DFT results

## alpha-trisilicon tetranitride, O interstitial
HSE06 results
(1+/0) charge transition level above the VBM: 0.87 eV
(1+/0) charge transition level below the CBM: 5.27 eV
(0/2-) charge transition level above the VBM: 2.60 eV
(0/2-) charge transition level below the CBM: 3.53 eV

## GaInCu2O4 [P-3m1], Sn-for-In substitution
r2SCAN with HSE06 band edges results
(1+/0) charge transition level above the VBM: 1.79 eV
(1+/0) charge transition level below the CBM: 0.08 eV

## ordered GaSb0.125As0.875 [F-43m], vacancy on the As sublattice, 24g (0.0, 0.25, 0.25)
DD-RSH-CAM results
remark: further charges may be stable
(1+/0) charge transition level above the VBM: 1.02 eV
(1+/0) charge transition level below the CBM: 0.00 eV

## Ca2P2S6 [P2_1/c], vacancy on the S sublattice, site multiplicity 4, Wyckoff letter e, coordinates 0.27 0.69 0.95
r2SCAN with HSE06 band edges results
remark: further charges may be stable
(2+/1+) charge transition level above the VBM: 0.49 eV
(2+/1+) charge transition level below the CBM: 3.74 eV
(1+/0) charge transition level above the VBM: 0.84 eV
(1+/0) charge transition level below the CBM: 3.39 eV

## M'-lutetium orthotantalate, vacancy on the O sublattice, 4g (0.27, 0.43, -0.0)
r2SCAN with HSE06 band edges results
remark: further charges may be stable
(2+/0) charge transition level above the VBM: 3.79 eV
(2+/0) charge transition level below the CBM: 1.96 eV
(0/1-) charge transition level above the VBM: 4.93 eV
(0/1-) charge transition level below the CBM: 0.83 eV
(1-/2-) charge transition level above the VBM: 5.25 eV
(1-/2-) charge transition level below the CBM: 0.50 eV

## β-gallium sesquioxide [C2/m], Be-for-Ga substitution
PBE0 results
(1+/0) charge transition level above the VBM: 0.94 eV
(0/1-) charge transition level above the VBM: 1.59 eV

## LaTa3O9 [C2/m], N on O's site, site 8j at 0.01 0.24 0.77
r2SCAN with HSE06 band edges results
remark: further charges may be stable
(3+/2+) charge transition level above the VBM: 1.07 eV
(3+/2+) charge transition level below the CBM: 2.73 eV
(2+/0) charge transition level above the VBM: 1.42 eV
(2+/0) charge transition level below the CBM: 2.37 eV
(0/1-) charge transition level above the VBM: 1.61 eV
(0/1-) charge transition level below the CBM: 2.18 eV

## tetragonal lead(II) tellurite, Tl-for-Pb substitution
HSE06 results
(1+/1-) charge transition level above the VBM: 1.36 eV
(1+/1-) charge transition level below the CBM: 2.46 eV

## rutile tin(IV) oxide, pair made of an In-for-Sn substitution and a Zn-for-Sn substitution
PBE0 results
(2-/3-) charge transition level above the VBM: 2.33 eV

## hexagonal boron nitride, N-on-B antisite
PBE0 results
(1+/0) charge transition level above the VBM: 2.35 eV

## ordered Sb2Se1.5S1.5 [Pmc2_1], vacancy on the Sb sublattice, Wyckoff 2b, (x, y, z) = (0.5, 0.42, 0.94)
HSE06 results
remark: further charges may be stable
(1+/3-) charge transition level above the VBM: 0.73 eV
(1+/3-) charge transition level below the CBM: 0.76 eV

## alpha-gallium mononitride, pair made of a Be-for-Ga substitution and a Sc-for-Ga substitution
HSE06 results
(0/1-) charge transition level above the VBM: 0.46 eV
(0/1-) charge transition level below the CBM: 2.73 eV

## Ba8Al10O5(BO3)12 [P-1], O vacancy, site 2i at 0.32 0.29 0.09
DD-RSH-CAM results
remark: further charges may be stable
(2+/0) charge transition level above the VBM: 4.81 eV
(2+/0) charge transition level below the CBM: 3.83 eV
(0/1-) charge transition level above the VBM: 7.81 eV
(0/1-) charge transition level below the CBM: 0.83 eV

## Hg2(AsO4)F [C2/c], Cl on O's site, site 8f at 0.14 0.3 0.36
r2SCAN with HSE06 band edges results
(1+/0) charge transition level above the VBM: 2.18 eV
(1+/0) charge transition level below the CBM: 0.03 eV

## Zn2GeSiN4 [P2_1], vacancy on the Ge sublattice
HSE06 results
(2+/1+) charge transition level above the VBM: 1.23 eV
(2+/1+) charge transition level below the CBM: 2.93 eV
(1+/0) charge transition level above the VBM: 1.95 eV
(1+/0) charge transition level below the CBM: 2.21 eV
(0/1-) charge transition level above the VBM: 2.67 eV
(0/1-) charge transition level below the CBM: 1.49 eV

## V3AlO9 [C2/c], Mo-for-vanadium substitution, Wyckoff site 8f, x = 0.12, y = 0.1, z = 0.18
HSE06 results
remark: further charges may be stable
(1+/0) charge transition level above the VBM: 3.03 eV
(1+/0) charge transition level below the CBM: 0.87 eV

## WAcTmO6 [P312], Zr-for-Ac substitution
HSE06 results
remark: further charges may be stable; 4f levels left out
(1+/0) charge transition level above the VBM: 3.98 eV
(1+/0) charge transition level below the CBM: 0.70 eV

## BaSi7N10 [Pc], N on Si's site, site 2a at 0.42 0.03 0.34
HSE06 results
remark: further charges may be stable
(1+/1-) charge transition level above the VBM: 1.43 eV
(1+/1-) charge transition level below the CBM: 3.84 eV
(1-/2-) charge transition level above the VBM: 3.28 eV
(1-/2-) charge transition level below the CBM: 2.00 eV
(2-/3-) charge transition level above the VBM: 3.83 eV
(2-/3-) charge transition level below the CBM: 1.45 eV

## ordered BeTe0.5Se0.5 [I-42d], vacancy on the Te sublattice
HSE06 results
(2+/1+) charge transition level above the VBM: 1.57 eV
(2+/1+) charge transition level below the CBM: 1.38 eV
(1+/0) charge transition level above the VBM: 1.72 eV
(1+/0) charge transition level below the CBM: 1.23 eV
(0/2-) charge transition level above the VBM: 2.44 eV
(0/2-) charge transition level below the CBM: 0.51 eV

## CdBeGe2P4 [I-4], vacancy on the P sublattice
HSE06 results
(1+/0) charge transition level above the VBM: 0.30 eV
(1+/0) charge transition level below the CBM: 1.41 eV
(0/1-) charge transition level above the VBM: 0.72 eV
(0/1-) charge transition level below the CBM: 1.00 eV

## Li8N2Te [I4_1md], F-for-Te substitution
HSE06 results
(1+/0) charge transition level above the VBM: 1.70 eV
(1+/0) charge transition level below the CBM: 1.68 eV
(0/1-) charge transition level above the VBM: 2.29 eV
(0/1-) charge transition level below the CBM: 1.10 eV

## KBOF2 [P2_1/c], S-for-F substitution, site multiplicity 4, Wyckoff letter e, coordinates 0.09 0.72 0.37
r2SCAN with HSE06 band edges results
(0/1-) charge transition level above the VBM: 3.85 eV
(0/1-) charge transition level below the CBM: 4.26 eV

## Zn2HgMgSe4 [I-42m], vacancy on the Mg sublattice
r2SCAN+rVV10 with HSE06 band edges results
remark: further charges may be stable
(2+/0) charge transition level above the VBM: 0.30 eV
(2+/0) charge transition level below the CBM: 1.68 eV
(0/1-) charge transition level above the VBM: 0.80 eV
(0/1-) charge transition level below the CBM: 1.17 eV
(1-/2-) charge transition level above the VBM: 0.84 eV
(1-/2-) charge transition level below the CBM: 1.14 eV

## MgCaSe2 [R-3m], H interstitial
r2SCAN with HSE06 band edges results
(1+/1-) charge transition level above the VBM: 1.67 eV
(1+/1-) charge transition level below the CBM: 1.69 eV